Simulation summary

DFT-LDA predicts that layered hexagonal aluminum nitride (P63/mmc) has an energy relative to wurtzite of 97.43 meV atom⁻¹.